DFT results

formula & symmetry & case & method & E$_{vac}$ − E$_{VBM}$ [eV] \\
\hline
marcasite FeS2 & Pnnm & (101) surface, no spin & DFT (r2SCAN) & 5.0 \\